Within GGA-PBEsol, SnZnNa2STe3 (space group Cm) (remark: without LO-TO splitting) is found to have an ω_max(Γ) of 297 cm-1. LiYTe2 (space group I41/amd) was studied in r2SCAN+D3(BJ)-ATM (remark: without LO-TO splitting), where its ω_max(Γ) equals 166 cm-1. Within GGA-PBEsol, D03 NdMg3 (remark: without LO-TO splitting) is found to have an ω_max(Γ) of 227 cm-1. Rh3Sc3Ge2Si (space group P-62m) was studied in MACE-MPA-0 (machine-learned potential) (remark: without LO-TO splitting), where its ω_max(Γ) equals 364 cm-1.